Computed values

Within DFT-PBEsol, wurtzite SiC (started as wurtzite) is found to have a ΔE relative to P3m1 of 2.98 meV/atom.